DFT results

GGA-PBEsol run on Mn₃NiN (manganese nickel nitride) in #221 finished: enthalpy of formation = -0.21 eV per atom
GGA-PBEsol run on Al1 As1 In1 P1 in #160, on the lattice of InGaPAs finished: lowest ω_opt(Γ) (< 0 if imaginary) = 65.85 cm^-1
GGA-PBEsol run on PdNi in P-6m2, -0.75% biaxial strain in the (10-10) plane finished: net magnetic moment μ = 0.58 μB per atom
rVV10 run on BN (boron nitride) in #187 finished: mean density of states in a window of roughly ±0.2 eV centred on E_F = 0.228 states/eV per atom, Fermi velocity averaged over the Fermi surface = 8.372 10⁵ m/s, relative energy vs. the P63/mmc polymorph = 2677 meV per atom
PW91 run on corundum-type diindium trioxide finished: lowest ω_opt(Γ) (< 0 if imaginary) = 115.1 cm^-1
GGA-PBE run on Mo5 N8 W3 in #8, +3% biaxial strain in the (001) plane finished: mean density of states in a window of roughly ±0.4 eV centred on E_F = 0.367 states/eV per atom, strain energy per atom = 25.96 meV per atom, avg. in-plane stress (+ = tension) = 12.82 GPa
r²SCAN run on C2 Lu1 Nb1 in #166, on the lattice of ScNbC2 finished: density of states at the Fermi level = 0.137 states/eV per atom
rev-vdW-DF2 run on Cd1 Mg1 O4 Zn2 in #99 finished: enthalpy of formation = -1.38 eV per atom
GGA-PBE run on Al1 Ga1 In2 Sb4 in #111 finished: lowest ω_opt(Γ) (< 0 if imaginary) = 38.00 cm^-1
GGA-PBE run on Pd3Ni3Mg2N2 in P4mm finished: mean density of states in a window of roughly ±0.2 eV centred on E_F = 0.646 states/eV per atom
HSE06@PBE run on tetragonal strontium acetylide in #139, +3% uniaxial strain along [001], other dimensions held finished: calculated lowest direct bandgap = 3.732 eV
MACE-MPA-0 (machine-learned potential) run on HfSi in Fm-3m (remark: without LO-TO splitting) finished: highest optical phonon frequency at Γ = 289 cm^-1
HSE06@PBE run on Ge1 Hf1 S8 Si1 Zr1 in #82 finished: calculated lowest direct bandgap = 1.585 eV
GGA-PBE run on NiAs-type CrTe in P63/mmc finished: lattice parameter a = 4.128 angstrom, lattice parameter c = 6.280 angstrom, calculated density = 6.437 g/cc, average nearest-neighbor distance ⟨d_NN⟩ = 2.854 angstrom; vs observed: a = 3.989, c = 6.224 Å (hexagonal pyrrhotite structure)
WC run on BaSrTi₂O₆ (BST 50/50) in #225 finished: cell volume per atom = 12.3 A^3/atom
DFT-LDA run on Al1 Au1 Se2, freestanding sheet, +3% biaxial strain in its plane (remark: doubtful) finished: IP = 5.55 eV